{"compound": "tetragonal Rb10CuAuO4Te2", "space_group": "#139", "method": "DFT (PBEsol)", "remark": "doubtful", "orientationally averaged effective hole mass (harmonic average) [m₀]": 3.101}